DFT results

HSE06 hybrid DFT predicts that extra O atom at an interstitial site near the amorphous HfO2/amorphous InGaZn4O7 interface (in a-InGaZn4O7, 7.1 Å from interface 1, bonded to 1 In, 1 O and 1 Zn for q = 0, to 1 Ga, 1 In and 1 Zn for q = -2) (remark: one site in one model; the defect moves or rebonds away from this site) has a net magnetic moment (spin only) in charge state -1 of 1 μ_B, a d_min of the O atom (bond to Ga, q = -1) of 1.902 angstrom, an IAO charge on the oxygen atom (q = -1) of -0.98 e and a largest local magnetic moment by Hirshfeld analysis, on O, charge state -1 of 0.73 μ_B.

B3LYP-D4/C-PCM with no outer waters gives the [Ce(HO2)2(H2O)5]²⁺ complex in water (distorted tricapped trigonal prismatic, singlet, ligand bound by 2 O and 2 OH, protonated at coordinated O ×2; ligand, in any protonation state: peroxide) a harmonic frequency of the highest-energy normal mode of 3832 cm⁻¹.

DFT (PBEsol) gives the 180° wall between polar domains on the (11-20) plane of wurtzite BeO (armchair IDB, +2% biaxial strain in the c-plane) (remark: not checked against measurements) a domain wall energy density of 231.1 mJ/m², an E_a for one-step motion of the whole domain wall, per unit area of 251.8 mJ/m² and a ΔP across the domain wall of 235.9 μC/cm2.

r²SCAN+rVV10 gives a Pca2_1 ZrO2 (111) slab in vacuum (5 cation layers) (polar c axis, 1×2 supercell, 1 OH⁻ adsorbed on the positive surface and as many H⁺ on the negative surface per 92 Å² cell) (remark: not checked against measurements; includes the effect of the field from its faces' net charge) a slab energy in excess of the bulk crystal and free H2O at 0 K, divided by the total area of both surfaces of 1.354 J/m2, an E_form from bulk monoclinic P21/c and free molecular H2O at 0 K of 421.5 meV per cation and a ΔE per surface charge pair added by H2O uptake, vs. the bare slab (negative if favorable) of -2.684 eV.